[PBEsol] Mg2Cu3SbO6 in R-3c, No. 167: formation enthalpy = -1.56 eV atom⁻¹
[PBEsol] TaNb3Ru2Si4 in Cm: formation enthalpy = -0.67 eV atom⁻¹
[PBEsol] MgCd2ZnTe4 in R3m, No. 160: formation enthalpy = -0.48 eV atom⁻¹
[MACE-MPA-0+D3(BJ) (machine-learned potential)] Mg2SnO4 in C2/m, No. 12: formation enthalpy = -2.45 eV atom⁻¹
[optPBE-vdW] Fe2CoNi3 in P2/m, No. 10: formation enthalpy = -0.05 eV atom⁻¹
[r2SCAN+rVV10] Y2IrPd3 in R-3m: formation enthalpy = -0.78 eV atom⁻¹
[r2SCAN] Mg4Pd3Cu in Cmcm, No. 63: formation enthalpy = -0.55 eV atom⁻¹
[RPA@r2SCAN] Nb4B2PtSe in P-6m2: formation enthalpy = -0.64 eV atom⁻¹
[revTPSS] Rb2Au6SnGe in R3m, No. 160 (remark: doubtful: it includes the strain energy of another functional's geometry): formation enthalpy = -0.08 eV atom⁻¹
[r2SCAN] Co2N in Pbcn, No. 60: formation enthalpy = 0.20 eV atom⁻¹
[LDA] A15 Cr3Ru in Pm-3n: formation enthalpy = 0.09 eV atom⁻¹
[r2SCAN+D3(BJ)] C16H10HgN4O2 in P-1, No. 2: formation enthalpy = -0.10 eV atom⁻¹